When AsBiHf4P2 (space group P-6m2) is calculated with DFT-r2SCAN, the mean density of states in a window of roughly ±0.4 eV centred on E_F is 0.259 states/eV per atom.
When Ni3Si4 (space group R-3m) is calculated with OFR2, the mean density of states in a window of roughly ±0.2 eV centred on E_F is 0.314 states/eV per atom.
We ran vdW-DF-cx on I6Pb5S2 (space group C2/m) and found that its directionally averaged hole effective mass (harmonic mean) is 0.740 m₀.
When a (110)-oriented AgAu4Mn surface (space group P4/mmm) (thickness t = 9.5 Å) is calculated with DFT-PBEsol (remark: not the ground state), the E_surf is 1.08 J m⁻².